Computed values

- L10 CoNi (P4/mmm), (110) surface, 5.1 Å film: DFT (PBEsol) work function 4.91 eV
- WMo2CrN4 (P-3m1), In substituting for Cr, 1 in 4: DFT-LDA density of states within about 0.4 eV of the Fermi energy 0.462 states/eV per atom
- Sn4GeSeTe4 (R3m), (11-20) surface, 8.8 Å film: HSE06 hybrid DFT theoretical band gap E<sub>g</sub> 1.02 eV
- LiSbSe<sub>2</sub> (P2<sub>1</sub>/m), (0 1 0) surface, 8.6 Å film: HSE06@PBE CBM depth below vacuum 4.43 eV
- InBAs<sub>2</sub> (P3m1), neutral V<sub>As</sub> defect (3-fold site), 36-atom cell, from the pure elements: DFT-LDA (remark: doubtful: it includes the strain energy of another functional's geometry) formation energy E<sub>f</sub> -0.41 eV
- MnAlGe, (100) thin film, about 8 Å thick, with Cr for the outermost Mn: optB86b-vdW net magnetization 0.73 Bohr magnetons per atom
- GaAl3O6 (R3), Sn substituting for Al (site 2 of 3), 16.7% Sn: DFT (PBE) (remark: doubtful) net magnetic moment of the simulation cell (spin only) 0.439 μ_B, maximum site-projected spin moment 0.159 μ_B
- PtPdSi (F-43m), (1 1 0) surface, 10.1 Å film: PET-OMat-S (machine-learned potential) surface energy σ 1.19 J/m²
- ordered BeBr<sub>1.5</sub>Cl<sub>0.5</sub> (Cm): r²SCAN+D3(BJ) enthalpy of formation -1.40 eV/atom
- BaSr<sub>2</sub>O<sub>3</sub> (P-3m1), (10-10) surface, 6.4 Å film: DFT (PBE) ionization potential (IP) 1.27 eV
- Ir<sub>4</sub>NiPd<sub>3</sub>Ge<sub>3</sub>Si<sub>5</sub> (Pm): DFT (PBE) (remark: doubtful: it includes the strain energy of another functional's geometry) energy of mixing ΔE<sub>mix</sub> (reference states: Ir<sub>4</sub>Ni<sub>4</sub>Ge<sub>3</sub>Si<sub>5</sub> and Ir<sub>4</sub>Pd<sub>4</sub>Ge<sub>3</sub>Si<sub>5</sub>, both in space group Pm) 8.336 meV per atom
- Lu (P63/mmc), (0001) surface, 16.1 Å film: DFT (PBEsol) density of states within about 0.2 eV of the Fermi energy 2.041 states/eV per atom
- CoPdGe (P4/nmm), (1 0 0) surface, 8.9 Å film: r2SCAN meta-GGA (remark: doubtful: it includes the strain energy of another functional's geometry) surface energy σ 1.51 J/m²
- KRbAl2Ge2O8 (P3): DFT (PBE) electron effective mass 0.45 m0
- PdNi (C2/m): DFT (PBE) density of states within about 0.4 eV of the Fermi energy 1.418 states/eV per atom, near-E<sub>F</sub> spin polarization -64.04 %, maximum site-projected spin moment 0.804 μ_B
- body-centered cubic Ba, La<sub>Ba</sub> defect, 1 in 32: optB88-vdW (remark: doubtful: it includes the strain energy of another functional's geometry) substitution energy E<sub>sub</sub> 0.33 eV
- Heusler VMn<sub>2</sub>Al (Fm-3m), (1 1 0) surface, 4.1 Å film: DFT (PBEsol) (remark: doubtful) surface energy σ 2.61 J/m²
- ordered Sc<sub>0.8</sub>In<sub>0.2</sub>N (R-3m), O<sub>N</sub> defect (site 3 of 3), 1 in 15: r2SCAN meta-GGA lattice parameter a 3.214 angstrom, lattice parameter c 39.22 angstrom, average distance from the dopant site to its 6 nearest neighbors 2.334 angstrom, volume change per atom -0.171 %
- ε-Fe<sub>3</sub>N, neutral Fe<sub>N</sub> defect, 24-atom cell: DFT (PBEsol) density of states within about 0.4 eV of the Fermi energy 1.061 states/eV per atom, near-E<sub>F</sub> spin polarization -14.58 %, net magnetic moment of the simulation cell (spin only) 33.87 μ_B, maximum site-projected spin moment 2.029 μ_B
- zinc-blende GaAs (F-43m): HSE06 hybrid DFT theoretical band gap E<sub>g</sub> 1.27 eV; vs expt.: band gap = 1.42 eV (cubic, direct)
- GaAlNAs (P3m1), (11-20) surface, 3.6 Å film: DFT (PBE) theoretical direct band gap 2.161 eV
- hcp Zn (P63/mmc), Cd substituting for Zn, 4.17% Cd: DFT (PBE) lattice parameter a 2.663 angstrom, lattice parameter c 5.024 angstrom, average distance from the dopant site to its 12 nearest neighbors 2.868 angstrom, volume change per atom 2.986 %
- ZrSe<sub>2</sub> (Pca2<sub>1</sub>), (1 0 0) surface, 13.3 Å film: DFT (PBEsol) mean nearest-neighbor separation 2.586 angstrom, slab thickness between the outermost nuclei 12.18 angstrom, minimum interatomic distance 2.449 angstrom
- HfZr<sub>2</sub>N<sub>3</sub> (Immm), (0 1 0) surface, 6.8 Å film: DFT (PBEsol) theoretical band gap E<sub>g</sub> 0.00 eV